compound & symmetry & case & method & density of states within about 0.4 eV of the Fermi level [states/eV per atom] \\
\hline
A15 AuV3 & #223 & point defect Co(Au), 1 out of 8 & PBEsol & 1.372 \\